Simulation summary

## aqueous-phase Si–N bond cleavage by H2O, assisted by H$_3$PO$_4$, at the SiF$_2$-NH linkage of the ring SiF$_2$NH(SiH$_2$NH)$_3$ (cluster model of silicon nitride), associative pathway, 3 additional explicit waters, etchant concentration 1 mol/L
ωB97M-V/SMD//B3LYP-D4 results
remark: this method missed its lab check
electronic energy of the sixth intermediate relative to the separated reactants (adduct): -65.7 kJ/mol
electronic energy of the seventh transition state relative to the separated reactants (Si-O breaks): -38.3 kJ/mol
electronic energy of the seventh intermediate relative to the separated reactants (adduct): -72.7 kJ/mol
electronic energy of the eighth transition state relative to the separated reactants (H transfer): -58.5 kJ/mol
electronic energy of the eighth intermediate relative to the separated reactants (adduct): -75.9 kJ/mol
electronic energy of the ninth transition state relative to the separated reactants (Si-N breaks): -51.3 kJ/mol